Calculated properties

| Formula | Symmetry | System | Method | Remark | Result |
|---|---|---|---|---|---|
| hexagonal NiSiTi | P-62m, hexagonal | compare: structure | LDA against the same structure | - | energy in LDA above the lower structure in its try's report 42 meV per atom |
| KLa(CO3)2 | I-42d | - | r2SCAN | - | energy of formation -2.24 eV/atom |
| monoclinic CrF6KNi | P2/m, monoclinic | - | r2SCAN+U+rVV10 | - | volume 13.2 Å³/atom |
| Y2MnFeO6 | P31m | - | r2SCAN+U | the magnetic order is undecided | largest atomic moment 3.87 μB; magnetisation 0.03 T; lead of parallel spins over the best other order -73 meV per magnetic atom |